Relaxed structures from a DFT study of the step O-H* + SiMe3(NMe2) → O-SiMe3* + HNMe2 on hydroxylated hexagonal La2O3(0001), with 10.0 OH per nm²

They can include metastable forms, forms that only their symmetry keeps from distorting, and reference structures, such as a clean host or a free molecule. Many lattices were held, and may come from another functional. Learned potentials proposed many of the starting structures, and made any amorphous part.

A slab (3 C, 20 H, 36 La, 60 O and 1 Si atoms), relaxed in r2SCAN+rVV10 with the first 45 atoms held:
120
Lattice="11.7859 0 0 -5.893 10.2069 0 0 0 25" pbc="T T F"
O 1.963 1.134 4.75
O 5.892 1.134 4.75
O 9.82 1.134 4.75
O -0.001 4.536 4.75
O 3.927 4.536 4.75
O 7.856 4.536 4.75
O -1.966 7.938 4.75
O 1.963 7.938 4.75
O 5.892 7.938 4.75
La -0.001 2.267 5.353
La 3.928 2.267 5.353
La 7.856 2.267 5.353
La -1.965 5.67 5.353
La 1.963 5.67 5.353
La 5.892 5.67 5.353
La -3.93 9.072 5.353
La -0.001 9.072 5.353
La 3.928 9.072 5.353
O 3.926 0 6.856
O 7.855 0 6.856
O 11.784 0 6.856
O 1.962 3.402 6.856
O 5.891 3.402 6.856
O 9.82 3.402 6.856
O -0.002 6.805 6.856
O 3.926 6.805 6.856
O 7.855 6.805 6.856
La 1.96 1.131 8.335
La 5.888 1.131 8.335
La 9.817 1.131 8.335
La -0.005 4.533 8.335
La 3.924 4.533 8.335
La 7.853 4.533 8.335
La -1.969 7.936 8.335
La 1.96 7.936 8.335
La 5.888 7.936 8.335
O -0.004 2.265 8.991
O 3.924 2.265 8.991
O 7.853 2.265 8.991
O -1.968 5.668 8.991
O 1.96 5.668 8.991
O 5.889 5.668 8.991
O -3.933 9.07 8.991
O -0.004 9.07 8.991
O 3.924 9.07 8.991
O 5.882 7.933 10.712
O 5.879 1.051 10.765
O 1.891 1.154 10.786
O 9.894 1.18 10.794
O 7.778 4.57 10.828
O 3.969 4.57 10.859
O -1.909 7.879 10.863
O 1.945 7.912 10.879
O -0.003 4.558 11.022
La 3.901 2.215 11.428
La 7.856 2.221 11.438
La -0.001 9.076 11.411
La 0.004 2.245 11.55
La -2.071 5.637 11.497
La 2.041 5.649 11.497
La 5.888 5.78 11.485
La -3.955 9.064 11.491
La 3.99 9.116 11.496
O 5.847 2.791 12.951
O -4.052 7.102 13.036
O 6.076 9.856 12.995
O 3.636 0.134 13.147
O 8.147 0.265 13.148
O 2.448 3.17 13.071
O 9.182 3.267 13.103
O 4.042 7.315 13.08
H 5.863 3.661 13.429
O 0.053 8.682 13.748
O 1.744 5.809 13.881
O -1.659 5.869 13.86
O 5.82 5.194 13.996
O -0.117 2.324 14.113
La 1.907 1.243 14.429
La 5.885 0.792 14.506
La 5.902 7.816 14.489
La 9.591 1.43 14.644
La 3.661 4.567 14.623
La 8.054 4.743 14.551
La -1.966 8.011 14.699
La 2.113 8.004 14.653
La -0.005 4.611 14.849
O 4.101 2.238 15.434
O 7.365 2.543 15.488
O 4.357 9.447 15.52
O -4.066 9.365 15.635
O 3.881 6.6 15.994
O 0.06 6.877 16.001
O -1.906 3.654 16.132
O 7.939 6.656 16.081
O 1.692 9.952 16.125
O 1.834 3.622 16.21
O -1.122 9.699 16.306
H 4.064 2.241 16.396
H 7.47 2.279 16.41
H -4.071 8.851 16.45
H 3.909 9.369 16.372
H -1.88 10.109 16.733
H 0.972 9.81 16.757
H 0.001 7.217 16.899
H 7.977 6.514 17.032
H 3.876 6.682 16.952
H 9.636 3.669 17.062
H 1.166 0.868 17.554
H -0.297 1.852 17.639
Si 1.699 3.31 17.797
C 0.712 1.734 18.051
H -0.155 4.912 18.244
H 4.084 3.881 18.317
H 3.858 2.125 18.381
C 3.386 3.088 18.609
H 1.407 5.644 18.596
C 0.831 4.716 18.681
H 0.609 1.479 19.111
H 3.292 3.129 19.699
H 0.689 4.503 19.745

A slab (3 C, 20 H, 36 La, 60 O and 1 Si atoms), relaxed in rev-vdW-DF2 with the first 45 atoms held:
120
Lattice="11.7859 0 0 -5.893 10.2069 0 0 0 25" pbc="T T F"
O 1.963 1.134 4.75
O 5.892 1.134 4.75
O 9.82 1.134 4.75
O -0.001 4.536 4.75
O 3.927 4.536 4.75
O 7.856 4.536 4.75
O -1.966 7.938 4.75
O 1.963 7.938 4.75
O 5.892 7.938 4.75
La -0.001 2.267 5.353
La 3.928 2.267 5.353
La 7.856 2.267 5.353
La -1.965 5.67 5.353
La 1.963 5.67 5.353
La 5.892 5.67 5.353
La -3.93 9.072 5.353
La -0.001 9.072 5.353
La 3.928 9.072 5.353
O 3.926 0 6.856
O 7.855 0 6.856
O 11.784 0 6.856
O 1.962 3.402 6.856
O 5.891 3.402 6.856
O 9.82 3.402 6.856
O -0.002 6.805 6.856
O 3.926 6.805 6.856
O 7.855 6.805 6.856
La 1.96 1.131 8.335
La 5.888 1.131 8.335
La 9.817 1.131 8.335
La -0.005 4.533 8.335
La 3.924 4.533 8.335
La 7.853 4.533 8.335
La -1.969 7.936 8.335
La 1.96 7.936 8.335
La 5.888 7.936 8.335
O -0.004 2.265 8.991
O 3.924 2.265 8.991
O 7.853 2.265 8.991
O -1.968 5.668 8.991
O 1.96 5.668 8.991
O 5.889 5.668 8.991
O -3.933 9.07 8.991
O -0.004 9.07 8.991
O 3.924 9.07 8.991
O 5.881 7.937 10.718
O 5.879 1.05 10.764
O 1.893 1.152 10.792
O 9.891 1.182 10.8
O 7.776 4.568 10.831
O 3.971 4.568 10.862
O -1.912 7.877 10.869
O 1.946 7.911 10.883
O -0.004 4.56 11.027
La 3.905 2.215 11.435
La 7.85 2.222 11.445
La -0.001 9.073 11.415
La -2.072 5.634 11.506
La 2.041 5.648 11.505
La 5.887 5.78 11.493
La -3.956 9.064 11.498
La 3.988 9.119 11.502
La 0.005 2.246 11.554
O 5.846 2.772 12.961
O 6.072 9.859 13.004
O 2.46 3.17 13.087
O 9.162 3.272 13.122
O -4.057 7.107 13.054
O 4.04 7.322 13.095
O 3.635 0.129 13.16
O 8.147 0.265 13.162
H 5.86 3.659 13.436
O 0.052 8.683 13.757
O 1.743 5.809 13.892
O -1.664 5.868 13.873
O 5.815 5.182 13.996
O -0.118 2.336 14.109
La 1.908 1.243 14.438
La 5.886 0.794 14.523
La 5.897 7.827 14.501
La 8.05 4.749 14.581
La 9.591 1.436 14.655
La 3.655 4.567 14.653
La -1.968 8.015 14.714
La 2.112 8.007 14.669
La -0.005 4.615 14.879
O 4.096 2.235 15.457
O 7.363 2.544 15.521
O 4.365 9.462 15.55
O -4.067 9.375 15.656
O 3.881 6.6 16.02
O 0.055 6.876 16.021
O 7.929 6.661 16.116
O -1.899 3.652 16.159
O 1.69 9.939 16.156
O 1.824 3.63 16.252
O -1.113 9.688 16.337
H 4.061 2.235 16.429
H 3.903 9.388 16.406
H 7.466 2.274 16.451
H -4.082 8.848 16.475
H 0.949 9.797 16.782
H -1.875 10.098 16.781
H -0.008 7.221 16.928
H 3.886 6.692 16.987
H 9.644 3.668 17.099
H 7.966 6.517 17.077
H 1.152 0.868 17.623
H -0.319 1.862 17.739
Si 1.7 3.322 17.858
C 0.706 1.741 18.133
H -0.162 4.932 18.34
H 3.892 2.141 18.409
H 4.094 3.918 18.391
C 3.403 3.1 18.664
H 1.42 5.677 18.657
C 0.842 4.741 18.756
H 0.626 1.49 19.206
H 3.304 3.11 19.763
H 0.727 4.523 19.832

A slab (3 C, 20 H, 36 La, 60 O and 1 Si atoms), relaxed in PBEsol with the first 45 atoms held:
120
Lattice="11.7859 0 0 -5.893 10.2069 0 0 0 25" pbc="T T F"
O 1.963 1.134 4.75
O 5.892 1.134 4.75
O 9.82 1.134 4.75
O -0.001 4.536 4.75
O 3.927 4.536 4.75
O 7.856 4.536 4.75
O -1.966 7.938 4.75
O 1.963 7.938 4.75
O 5.892 7.938 4.75
La -0.001 2.267 5.353
La 3.928 2.267 5.353
La 7.856 2.267 5.353
La -1.965 5.67 5.353
La 1.963 5.67 5.353
La 5.892 5.67 5.353
La -3.93 9.072 5.353
La -0.001 9.072 5.353
La 3.928 9.072 5.353
O 3.926 0 6.856
O 7.855 0 6.856
O 11.784 0 6.856
O 1.962 3.402 6.856
O 5.891 3.402 6.856
O 9.82 3.402 6.856
O -0.002 6.805 6.856
O 3.926 6.805 6.856
O 7.855 6.805 6.856
La 1.96 1.131 8.335
La 5.888 1.131 8.335
La 9.817 1.131 8.335
La -0.005 4.533 8.335
La 3.924 4.533 8.335
La 7.853 4.533 8.335
La -1.969 7.936 8.335
La 1.96 7.936 8.335
La 5.888 7.936 8.335
O -0.004 2.265 8.991
O 3.924 2.265 8.991
O 7.853 2.265 8.991
O -1.968 5.668 8.991
O 1.96 5.668 8.991
O 5.889 5.668 8.991
O -3.933 9.07 8.991
O -0.004 9.07 8.991
O 3.924 9.07 8.991
O 5.877 1.052 10.726
O 5.876 7.937 10.682
O 1.897 1.145 10.759
O 9.894 1.19 10.774
O 3.964 4.569 10.831
O 7.778 4.573 10.789
O -1.907 7.872 10.842
O 1.943 7.914 10.845
O 0.001 4.558 10.984
La 3.907 2.211 11.404
La 7.842 2.226 11.413
La -0.002 9.082 11.368
La 0.018 2.246 11.493
La -2.076 5.628 11.461
La 2.045 5.654 11.452
La 5.892 5.783 11.452
La -3.958 9.051 11.457
La 3.989 9.123 11.451
O 5.834 2.762 12.92
O -4.085 7.081 12.974
O 4.044 7.344 13.02
O 6.083 9.832 12.953
O 3.628 0.107 13.099
O 8.131 0.316 13.091
O 2.478 3.129 13.052
O 9.133 3.294 13.077
H 5.86 3.668 13.38
O 0.073 8.699 13.687
O 1.768 5.778 13.825
O -1.672 5.862 13.817
O 5.815 5.151 13.928
O -0.113 2.332 14.022
La 1.909 1.199 14.361
La 5.869 7.845 14.416
La 5.906 0.795 14.467
La 8.049 4.766 14.521
La 9.594 1.458 14.556
La 3.656 4.522 14.588
La -1.937 8.022 14.605
La 2.116 7.982 14.586
La 0.004 4.608 14.797
O 4.072 2.19 15.394
O 7.397 2.527 15.437
O 4.286 9.451 15.424
O -4.038 9.346 15.56
O 3.897 6.593 15.88
O 0.071 6.87 15.894
O -3.855 6.731 16.032
O -1.897 3.672 16.051
O 1.675 9.898 16.072
O 1.831 3.663 16.176
H -4.021 8.593 16.195
H 3.733 9.439 16.233
O -1.074 9.644 16.236
H 3.996 2.206 16.366
H 7.5 2.244 16.363
H 0.893 9.735 16.648
H -1.863 10.032 16.653
H 3.913 6.727 16.842
H -0.009 7.263 16.78
H 9.673 3.642 16.996
H 7.976 6.525 16.981
H 1.18 0.873 17.52
H -0.287 1.876 17.661
Si 1.728 3.327 17.776
C 0.743 1.747 18.041
H 3.926 2.138 18.296
H 4.124 3.917 18.302
H -0.118 4.935 18.28
C 3.433 3.094 18.56
H 1.467 5.663 18.616
C 0.884 4.73 18.699
H 0.673 1.487 19.112
H 3.335 3.087 19.66
H 0.763 4.496 19.771
